{"formula": "Al₃NiTi₂", "sg": "R3̄m", "case": "on the lattice of Ti2PdAl3", "xc": "PBEsol+SOC", "electronic density of states near the Fermi level (within about 0.2 eV) [states/eV per atom]": 1.160}
{"formula": "Cd₆Ni₃RhCo₂", "sg": "Immm", "xc": "DFT-LDA", "net magnetic moment μ [μB/atom]": 0.00}
{"formula": "Ca₃N₂", "sg": "P3̄m1", "xc": "GGA-PBEsol", "lowest q = 0 optical phonon frequency ν_opt (minus sign if imaginary) [cm^-1]": 121.1}
{"formula": "NiCaF₆", "sg": "R3̄", "case": "+4.5% uniaxial strain along [1-100]", "xc": "DD-r2SCANH", "calculated VBM–CBM gap [eV]": 6.71}